Calculated properties

PET-OMAD-S (machine-learned potential) predicts that Hf5C2N3 (R-3m) has a shear modulus (VRH average) of 166.6 GPa, a Young's modulus E in the Hill approximation of 408.6 GPa, a single-crystal elastic constant C11 of 462.3 GPa, a single-crystal elastic constant C12 of 130.4 GPa, a single-crystal elastic constant C13 of 156.9 GPa and a single-crystal elastic constant C33 of 428.0 GPa.
r2SCAN gives the point defect V_{N}⁰ (3-fold site) in orthorhombic LiGe2N3 (Cmc2_1, No. 36) (relative to the pure elements, supercell of 36 atoms) a defect formation enthalpy ΔHf of 3.34 eV.
PET-OMat-S (machine-learned potential) gives rhombohedral ordered Cd0.5Zn0.5S (R3m, No. 160) a cell volume per atom of 23.1 Å³ per atom.
r2SCAN gives monoclinic Sr2CaMgC4O12 (Pm, No. 6) (remark: doubtful) a harmonic average of the effective mass of holes over crystal directions of 2.908 m_e.
PBE gives the (10-10) face of rhombohedral CdZrN2 (R-3m, No. 166) (d_slab = 5.7 Å) (remark: doubtful: it includes the strain energy of another functional's geometry) an E_surf of 1.75 J m⁻².
PBEsol gives the (100) face of monoclinic Te8S (C2, No. 5) (d_slab = 3.7 Å) a VBM depth below vacuum of 4.97 eV.
PET-OMat-S (machine-learned potential) gives monoclinic MoCrSi2 (P2_1, No. 4) a shear modulus (VRH average) of 96.39 GPa, a Young's modulus E in the Hill approximation of 246.4 GPa, a νH of 0.278, a longitudinal sound speed in the polycrystalline material of 7.042 km s⁻¹, an aggregate shear-wave velocity VS of 3.904 km s⁻¹ and a θD from elastic constants of 545.1 K.
MACE-MPA-0+D3(BJ) (machine-learned potential) predicts that the (11-20) surface of CuPt-ordered InGaSb2 (R3m) (4.5 Å film) has an E_surf of 0.52 J m⁻².
GFN1-xTB (tight binding) gives the point defect V_{Se}⁰ (site 3 of 3) in trigonal ordered Mo0.5W0.5S0.5Se1.5 (P3m1, No. 156) (24-atom supercell) a calculated largest energy gap near the Fermi level of 0.238 eV and a calculated ε(lowest unoccupied) − ε(highest occupied) of 0.238 eV.
PBEsol predicts that the (0001) face of hexagonal close-packed Lu (d_slab = 13.4 Å) has an average DOS within approximately ±0.2 eV of the Fermi level of 2.209 states/eV per atom.
revPBE predicts that hexagonal ordered Hf0.5Zr0.5N (P-6m2, No. 187) has an average DOS within approximately ±0.4 eV of the Fermi level of 0.248 states/eV per atom.
LDA predicts that the (001) face of cubic YB12 (Fm-3m, No. 225) (d_slab = 3.7 Å) has an E_vac − EF of 6.02 eV. In experiments on YB12 (Fm-3m), the work function is 4.59 eV (298 K).
PBE predicts that a sheet of CdPbSn2Cl8 has a mixing energy relative to isostructural PbSnCl4 and CdSnCl4 sheets of 1.527 meV/atom.
r2SCAN predicts that the point defect Pb_{Ga} in monoclinic InGaAlBSb4 (Cm, No. 8) (1-in-4 replacement) has an average DOS within approximately ±0.4 eV of the Fermi level of 0.114 states/eV per atom.
PBEsol predicts that the (101) face of tetragonal PdPb2 (I4/mcm, No. 140) (d_slab = 11.1 Å) has an E_vac − EF of 4.08 eV.
PET-OMat-S+D3(BJ) (machine-learned potential) predicts that monoclinic ordered MgSe0.75Te0.25 (Cm, No. 8) has a cell volume per atom of 27.5 Å³ per atom.
rSCAN predicts that Al4Sb3As (P-43m) has a formation energy from the elements of -0.34 eV/atom.
PBE+D4 gives the point defect N_{i}⁰ in trigonal SrAl2Si2 (P-3m1, No. 164) (relative to the pure elements, supercell of 45 atoms) (remark: doubtful: it includes the strain energy of another functional's geometry) a defect formation enthalpy ΔHf of -0.42 eV.
PBEsol predicts that monoclinic ordered In0.5Ga0.5P0.5Sb0.5 (Cm, No. 8) has a calculated VBM–CBM gap of 0.00 eV.
r2SCAN gives an atomically thin sheet of α-TiNI (layer count 1) (remark: doubtful: it includes the strain energy of another functional's geometry) a formation energy from the elements of -1.42 eV/atom.
PBEsol predicts that the point defect Ga_{Zn} (site 2 of 2) in tetragonal ordered Mg0.2Zn0.8O (I4/mmm, No. 139) (1-in-20 replacement) (remark: doubtful) has an energy of substitution of 0.24 eV.
PBEsol+D3(BJ) predicts that the point defect O_{i}⁰ in tetragonal ordered AlAs0.5P0.5 (P-4m2, No. 115) (relative to the pure elements, supercell of 32 atoms) (remark: doubtful: it includes the strain energy of another functional's geometry) has a defect formation enthalpy ΔHf of -2.10 eV.
PBE predicts that rhombohedral ordered Ga0.2Al0.8As (R3m, No. 160) has a cell volume per atom of 23.6 Å³ per atom.
r2SCAN predicts that InGaP2 (Cm) has a harmonic average of the effective mass of holes over crystal directions of 0.209 m_e.